First-principles data

Q: What does r2SCAN+rVV10 give for NMe3 adsorbed on hydroxylated monoclinic ZrO2(-111), with 4.5 bridging OH per nm² (molecular adsorption, coverage 0.75 nm⁻²) (remark: not checked against measurements)?
A: The adsorption energy, defined as E(adsorbate/surface) − E(surface) − E(free adsorbate) is -1.15 eV.

Q: What does rev-vdW-DF2 give for adsorbed BH2OC(CH3)(CHC(CH3)(O)) on Ru(10-11) (remark: this method missed its lab check; some starts fell apart, so it may be short-lived)?
A: The energy of adsorption (negative = exothermic) is -2.92 eV and the formation energy ΔEf with respect to gaseous BH3, H2O, CH4 and H2 is 0.64 eV.

Task: estimate the RPBE//rev-vdW-DF2 result for CH3C(CH2)CH3/Mo(111) (remark: the same calculation in rev-vdW-DF2 missed its lab check).
Answer: energy of adsorption (negative = exothermic) -0.14 eV and energy of formation from CH4(g) and H2(g) 3.53 eV

Q: What does r2SCAN+rVV10 give for AlMe2Cl adsorbed on InP(100)-(2×2), ending in P dimers with one H each (molecular adsorption, coverage 0.72 nm⁻²) (remark: not checked against measurements; counts from the monomer, though the vapour can be largely dimers; at best metastable, as a reacted form is lower in r2SCAN+rVV10)?
A: The adsorption energy, defined as E(adsorbate/surface) − E(surface) − E(free adsorbate) is -1.41 eV.

Q: What does HSE06-D3//r2SCAN+rVV10 give for Ge(100)-(2×1) with one H on each dimer atom and adsorbed SiCl4 (molecular adsorption, coverage 0.78 nm⁻²) (remark: not checked against measurements)?
A: The adsorption energy, defined as E(adsorbate/surface) − E(surface) − E(free adsorbate) is -0.50 eV.

Q: What does rev-vdW-DF2 give for BuSH adsorbed on W(110), with half a layer of O in threefold hollows (2×1) (molecular adsorption, coverage 0.88 nm⁻²) (remark: not checked against measurements; at best metastable, as a reacted form is lower in r2SCAN+rVV10)?
A: The adsorption energy, defined as E(adsorbate/surface) − E(surface) − E(free adsorbate) is -1.24 eV.

Task: estimate the rev-vdW-DF2 result for Al(N(CH3)2)(C2H5)2 adsorbed on Al-terminated Al3Ti(110) (remark: this method missed its lab check; some starts fell apart, so it may be short-lived).
Answer: energy of adsorption (negative = exothermic) -1.85 eV and formation energy taking Al(s), CH4(g), NH3(g) and H2(g) as the reference states 2.61 eV

Task: estimate the rev-vdW-DF2//r2SCAN+rVV10 result for an atomic Cl adsorbate on a free-standing single layer of MoSe2 (adsorbate density 0.66 nm^-2) (remark: not checked against measurements).
Answer: adsorption energy, defined as E(adsorbate/surface) − E(surface) − E(free adsorbate) -1.15 eV and Ead referenced to 0.5 Cl2 0.27 eV

Q: What does vdW-DF2 give for C2H2 adsorbed on bare Ir(111) (coverage 0.98 per nm², intact) (remark: the same calculation in r2SCAN+rVV10 missed its lab check)?
A: The adsorption energy, defined as E(adsorbate/surface) − E(surface) − E(free adsorbate) is -1.79 eV.

Task: estimate the rev-vdW-DF2//r2SCAN+rVV10 result for N2 adsorbed on bare anatase TiO2(101) (coverage 0.86 per nm², intact).
Answer: adsorption energy, defined as E(adsorbate/surface) − E(surface) − E(free adsorbate) -0.27 eV

Q: What does rev-vdW-DF2//r2SCAN+rVV10 give for adsorbed PH3 on Si(111):H with every surface Si site bearing one H (molecular adsorption, coverage 0.87 nm⁻²) (remark: not checked against measurements)?
A: The adsorption energy, defined as E(adsorbate/surface) − E(surface) − E(free adsorbate) is -0.14 eV.

Q: What does HSE06-D3//r2SCAN+rVV10 give for AlMe3 adsorbed on Si0.5Ge0.5(100)-(2×1), with one Cl on each dimer atom (molecular adsorption, coverage 0.82 nm⁻²) (remark: not checked against measurements; one random arrangement of the alloy; counts from the monomer, though the vapour can be largely dimers; at best metastable, as a reacted form is lower in r2SCAN+rVV10)?
A: The adsorption energy, defined as E(adsorbate/surface) − E(surface) − E(free adsorbate) is -0.47 eV.

Q: What does RPBE-D3//r2SCAN+rVV10 give for NiCp2 adsorbed on α-cristobalite SiO2(101) with 2.4 OSiMe3 and 2.4 OH per nm² (coverage 0.61 per nm², intact) (remark: not checked against measurements; one of several forms of this termination; at best metastable, as a reacted form is lower in r2SCAN+rVV10)?
A: The adsorption energy, defined as E(adsorbate/surface) − E(surface) − E(free adsorbate) is -0.47 eV.

Task: estimate the r2SCAN+rVV10//rev-vdW-DF2 result for SiBr3I on the silicon-terminated (021) surface of C49-phase TiSi2 (lattice parameters a < c < b) (remark: the same calculation in rev-vdW-DF2 missed its lab check).
Answer: energy of adsorption (negative = exothermic) -0.48 eV and formation energy ΔEf with respect to gaseous HBr, SiH4, HI and H2 -3.51 eV

Task: estimate the rev-vdW-DF2//r2SCAN+rVV10 result for Si2H6 on the unhydroxylated, clean rutile SnO2(110) slab (molecular adsorption, coverage 0.78 nm⁻²) (remark: not checked against measurements; depends on the slab's thickness; at best metastable, as a reacted form is lower in r2SCAN+rVV10).
Answer: adsorption energy, defined as E(adsorbate/surface) − E(surface) − E(free adsorbate) -0.80 eV

Task: estimate the rev-vdW-DF2//r2SCAN+rVV10 result for (3-aminopropyl)triethoxysilane adsorbed on β-Si3N4(0001) with 6.0 F and 6.0 NH per nm² (molecular adsorption, coverage 0.67 nm⁻²) (remark: not checked against measurements).
Answer: adsorption energy, defined as E(adsorbate/surface) − E(surface) − E(free adsorbate) -0.81 eV